Computed values

At the HSE06-D3(BJ)//r2SCAN+rVV10 level, the reaction N-H* + HfCp(NMe2)3 → N-Hf(C5H5)(NMe2)2* + HNMe2 (HfCp(NMe2)3 = (cyclopentadienyl)tris(dimethylamido)hafnium) on a-Si$_3$N$_4$ with 4.3 NH$_2$/nm² and 4.3 NH/nm² (lateral cell area: 1.16 nm²) (remark: not checked against measurements; its edge-sharing tetrahedra may be unusually reactive; one patch of a glass that a learned potential made; the slab has a lower form) shows a reaction energy with the products still adsorbed, referenced to the separated reactants of -1.14 eV, a reaction energy from the separated reactants to the separated products of -1.06 eV and a gaseous product desorption energy of 0.08 eV.

At the optB88-vdW//r2SCAN+rVV10 level, the reaction Ru(dmpd)2 → C14H21Ru* + H* (by C-H scission; Ru(dmpd)2 = bis(2,4-dimethylpentadienyl)ruthenium) at a full inhibitor layer of butanethiol (bound by BuSH → C4H9S* + ½ H2; 6.1 per nm²), less one molecule per cell, on Cu(111) (clean surface) (lateral cell area: 1.48 nm²) (remark: not checked against measurements; a product has no bond to the surface, and might desorb; a surface atom is drawn up, over an unknown barrier) shows a reaction energy with the products still adsorbed, referenced to the separated reactants of 1.24 eV.

At the optB88-vdW//r2SCAN+rVV10 level, the reaction Ru(EtCp)2 → C14H17Ru* + H* (by C-H scission; Ru(EtCp)2 = bis(ethylcyclopentadienyl)ruthenium) at a full inhibitor layer of butylphosphonic acid (bound by BuPO3H2 + OH* → PC4H10O3* + H2O; 3.4 per nm²) on amorphous MoO$_3$ with an OH density of 4.1 nm⁻², as a model of native Mo oxide (lateral cell area: 1.46 nm²) (remark: not checked against measurements; one patch of a glass that a learned potential made) shows a reaction energy with the products still adsorbed, referenced to the separated reactants of 0.05 eV.

According to HSE06-D3(BJ)//r2SCAN+rVV10, the reaction [C2H5O]* + Hf(MeCp)2Me(OMe) → Me* + [C2H5O]Hf(MeCp)2(OMe) (Hf(MeCp)2Me(OMe) = methoxo(methyl)bis(methylcyclopentadienyl)hafnium) at a full inhibitor layer of ethanol (bound by EtOH + OH* → C2H5O* + H2O; 5.9 per nm²), less one molecule per cell, on amorphous HfO2 with 6.7 OH per nm² (1.19 nm² cell) (remark: not checked against measurements; one patch of a glass that a learned potential made) has a reaction energy with the products still adsorbed, referenced to the separated reactants of -0.81 eV and a reaction energy from the separated reactants to the separated products of 0.37 eV.

At the HSE06-D3(BJ)//r2SCAN+rVV10 level, the reaction MoCl5 → MoCl4* + Cl* at a full inhibitor layer of trimethoxy(propyl)silane (bound by Si(nPr)(OMe)3 + H* → SiC5H13O2* + CH4O; 2.0 per nm²) on OH-terminated a-WO$_3$ (4.1 OH/nm²) as a model for tungsten native oxide (lateral cell area: 1.46 nm²) (remark: not checked against measurements; one patch of a glass that a learned potential made) shows a reaction energy with the products still adsorbed, referenced to the separated reactants of -1.04 eV.

At the rev-vdW-DF2//r2SCAN+rVV10 level, the reaction [C5H7O2]* + Zr(NMe2)4 → NMe2* + [C5H7O2]Zr(NMe2)3* (Zr(NMe2)4 = tetrakis(dimethylamido)zirconium) at a full inhibitor layer of acetylacetone (enol) (bound by Hacac + OH* → C5H7O2* + H2O; 3.0 per nm²) on hydroxylated (-111) surface of monoclinic ZrO$_2$, with 4.5 bridging OH groups per nm² (lateral cell area: 1.33 nm²) (remark: not checked against measurements; other bonds change too) shows a reaction energy with the products still adsorbed, referenced to the separated reactants of 1.79 eV.

According to RPBE//r2SCAN+rVV10, the reaction Ru(acac)3 → Ru(acac)2* + acac* (Ru(acac)3 = tris(acetylacetonato)ruthenium) on bare TaN(100), cubic phase, distorted (lateral cell area: 1.54 nm²) (remark: not checked against measurements; a structure isn't fully relaxed; its electronic state is in doubt; the ideal slab's distortion is peculiar to this cell) has an energy of the adsorbed products relative to the separated reactants, with surface annealing of -4.22 eV.

At the rev-vdW-DF2//r2SCAN+rVV10 level, the reaction O-H* + Cu(hfac)2 → O-Cu(hfac)* + Hhfac (Cu(hfac)2 = bis(hexafluoroacetylacetonato)copper) at a full inhibitor layer of (dimethylamino)trimethylsilane (bound by SiMe3(NMe2) + H* → SiC3H9* + C2H7N; 0.7 per nm²) on methylated amorphous SiO$_2$ with 2.8 Si-CH$_3$/nm² and 1.4 OH/nm² (model of SiOCH) (lateral cell area: 1.45 nm²) (remark: not checked against measurements; one patch of a glass that a learned potential made; the slab may have a lower form) shows a reaction energy from the separated reactants to the separated products of 1.12 eV.

According to r2SCAN+rVV10, the reaction [C4H9O3Si]H* + RuO4 → [C4H9O3Si]RuO3(OH)* at a full inhibitor layer of butyltrihydroxysilane (bound by Si(nBu)(OH)3 → SiC4H11O3* + ½ H2; 5.1 per nm²), less one molecule per cell, on Ru(0001) (clean surface) (lateral cell area: 1.57 nm²) (remark: not checked against measurements; other bonds change too; the reference layer relaxed to a lower form) has a reaction energy with the products still adsorbed, referenced to the separated reactants of -5.00 eV.

At the rev-vdW-DF2//r2SCAN+rVV10 level, the reaction MoCl5 → MoCl4* + Cl* at a full inhibitor layer of (dimethylamino)trimethylsilane (bound by SiMe3(NMe2) → SiC5H14N* + H*; 2.7 per nm²) on bare Si-Co-Si-terminated CoSi$_2$(111) surface (lateral cell area: 1.10 nm²) (remark: not checked against measurements; includes a rearrangement of the surface; other bonds change too; the inhibitors move aside, over an unknown barrier) shows a reaction energy with the products still adsorbed, referenced to the separated reactants of -1.80 eV.

According to r2SCAN+rVV10, the reaction O-H* + Ru(dmbd)(CO)3 → O-Ru(CO)3(dmbd·H)* (Ru(dmbd)(CO)3 = tricarbonyl(2,3-dimethylbutadiene)ruthenium) on (0001) face of 4H-SiC with a single OH on every outermost silicon (lateral cell area: 0.98 nm²) (remark: not checked against measurements; on the hexagonally stacked one of this polytype's two terraces) has a reaction energy with the products still adsorbed, referenced to the separated reactants of 0.73 eV.

According to HSE06-D3(BJ)//r2SCAN+rVV10, the reaction O-H* + HfCl4 → O-HfCl3* + HCl at a full inhibitor layer of (dimethylamino)trimethylsilane (bound by SiMe3(NMe2) + H* → SiC3H9* + C2H7N; 2.8 per nm²), less one molecule per cell, on model of the native oxide film on cobalt, wurtzite CoO(0001) with bridging OH at a surface density of 5.7 nm⁻² (lateral cell area: 1.40 nm²) (remark: not checked against measurements) has a reaction energy from the separated reactants to the separated products of -2.06 eV.

At the rev-vdW-DF2//r2SCAN+rVV10 level, the reaction Mo(C6H6)* + H2 → Mo(H2)* + C6H6 (with the co-reactant's H-H bond parted) on a-TiO$_2$ slab with 4.1 OH per nm² following Mo(C$_6$H$_6$)$_2$ → Mo(C$_6$H$_6$)(ads) + C$_6$H$_6$(g) (lateral cell area: 1.46 nm²) (remark: not checked against measurements; one patch of a glass that a learned potential made; the precursor's own reaction is doubtful) shows a reaction energy from the separated reactants to the separated products of 1.33 eV.

According to RPBE//r2SCAN+rVV10, the reaction O-H* + Mo(C6H6)2 → O-Mo(C6H6)(C6H6·H)* on O-terminated TiN(111) with 1 ML O on the sites of the next N layer and H on 1/3 of the O atoms (lateral cell area: 0.93 nm²) (remark: not checked against measurements; a structure isn't fully relaxed) has an energy of the adsorbed products relative to the separated reactants, with surface annealing of 2.04 eV.

According to optB88-vdW//r2SCAN+rVV10, the reaction C8H11O3Si* + H2 → C8H12O3Si + H* at a full inhibitor layer of trimethoxy(phenyl)silane (bound by SiPh(OMe)3 + H* → SiC8H11O2* + CH4O; 1.8 per nm²) on amorphous Al$_2$O$_3$ film surface with an areal OH density of 7.2/nm² (lateral cell area: 1.11 nm²) (remark: r2SCAN+rVV10 missed its lab check on layers' densities and losses; one patch of a glass that a learned potential made; other bonds change too; the slab has a lower form) has a reaction energy with the products still adsorbed, referenced to the separated reactants of 1.32 eV, a reaction energy from the separated reactants to the separated products of 3.33 eV and a gaseous product desorption energy of 2.01 eV.

According to optB88-vdW//r2SCAN+rVV10, the reaction Ru(dmbd)(CO)3 → RuC9H10O3* (in which the surface's O-H bond parts; Ru(dmbd)(CO)3 = tricarbonyl(2,3-dimethylbutadiene)ruthenium) on La$_2$O$_3$(0001) (hexagonal, hydroxylated, 10.0 OH/nm²) (lateral cell area: 1.20 nm²) (remark: not checked against measurements; the slab has a lower form; the surface has many forms, and lower ones may exist) has a reaction energy with the products still adsorbed, referenced to the separated reactants of -1.20 eV.

According to rev-vdW-DF2//r2SCAN+rVV10, the reaction HfCl4 → HfCl3* + Cl* at a full inhibitor layer of trimethoxy(propyl)silane (bound by Si(nPr)(OMe)3 → SiC6H15O3* + ½ H2; 1.4 per nm²), less one molecule per cell, on Co(0001) (clean surface) (lateral cell area: 1.47 nm²) (remark: not checked against measurements) has a reaction energy with the products still adsorbed, referenced to the separated reactants of -1.99 eV.

At the rev-vdW-DF2//r2SCAN+rVV10 level, the reaction CH3S* + H2O → MeSH + OH* at a full inhibitor layer of methanethiol (bound by MeSH → CH3S* + ½ H2; 8.1 per nm²) on W(110) (clean surface) (lateral cell area: 1.48 nm²) (remark: r2SCAN+rVV10 missed its lab check on layers' densities and losses; other bonds change too) shows a reaction energy from the separated reactants to the separated products of 0.74 eV.

At the r2SCAN+rVV10 level, the reaction Si-H* + GeCl4 → Si-Cl* + GeHCl3 on Si(110), with one H on each top Si atom (1.25 nm² cell) (remark: not checked against measurements) shows a reaction energy with the products still adsorbed, referenced to the separated reactants of -0.69 eV, a reaction energy from the separated reactants to the separated products of -0.38 eV and a gaseous product desorption energy of 0.31 eV.

According to RPBE//r2SCAN+rVV10, the reaction MoOCl4 → MoOCl3* + Cl* on clean NiAl(110) surface (lateral cell area: 0.92 nm²) (remark: not checked against measurements) has a reaction energy with the products still adsorbed, referenced to the separated reactants of -1.29 eV.

At the r2SCAN+rVV10 level, the reaction Ru(tmm)(CO)3 → Ru(tmm)(CO)3* (between the inhibitors; Ru(tmm)(CO)3 = tricarbonyl(trimethylenemethane)ruthenium) at a full inhibitor layer of pyridine (bound by pyridine → C5H4N* + ½ H2; 4.2 per nm²), less one molecule per cell, on bare Pt(111) (1.67 nm² cell) (remark: not checked against measurements; the inhibitors move aside, over an unknown barrier) shows a reaction energy with the products still adsorbed, referenced to the separated reactants of -2.23 eV.

According to r2SCAN+rVV10, the reaction Ge-H* + Si3H8 → Ge-SiH2(SiH3)* + SiH4 on Si$_{0.5}$Ge$_{0.5}$(100)-(2×1) with the dangling bond of each dimer atom saturated by one H (lateral cell area: 1.22 nm²) (remark: not checked against measurements; one random arrangement of the alloy) has a reaction energy with the products still adsorbed, referenced to the separated reactants of -0.65 eV, a reaction energy from the separated reactants to the separated products of -0.52 eV and a gaseous product desorption energy of 0.14 eV.